{"compound": "Pb4Cd2O4BrCl3", "space_group": "P1", "system": "+1.5% biaxial strain in the (010) plane, other dimensions held", "method": "hybrid DFT (HSE06)", "conduction-band effective mass [m_e]": 0.47}
{"compound": "In2Ti6O", "space_group": "No. 225", "method": "DFT-LDA", "remark": "doubtful: it includes the strain energy of another functional's geometry", "heat of formation [eV per atom]": -0.87}
{"compound": "VTiN2", "space_group": "No. 166", "system": "-2.25% biaxial strain in the (0001) plane", "method": "WC", "D(E) averaged from about 0.2 eV below to about 0.2 eV above EF [states/eV per atom]": 0.603}
{"compound": "BiCo3O8", "space_group": "No. 166", "system": "at 20 GPa", "method": "DFT (r2SCAN)", "mean atomic volume [A^3/atom]": 10.1}